Calculated properties

* orthorhombic silver ruthenium oxide Ag₂RuO₄ (Pnma): HSE computed band gap Eg 1.75 eV
* PuRu2Sn (Fm-3m): HSE computed band gap Eg 0.00 eV
* CaSb2F12 (P-1): HSE computed band gap Eg 7.47 eV
* tetragonal intermetallic Ti₂PdPt (P4/mmm): r²SCAN computed band gap Eg 0.00 eV
* monoclinic FrRu(SO₄)₂ (C2/m): HSE computed band gap Eg 2.40 eV
* rhombohedral sodium chromium niobium sulfide Na₃Cr₃NbS₈ (R3̄m): HSE computed band gap Eg 0.81 eV
* orthorhombic In₂Te₂S (Imm2): GW (G0W0 from r2SCAN) computed band gap Eg 2.05 eV
* CsSrVI6 (C2): HSE computed band gap Eg 2.09 eV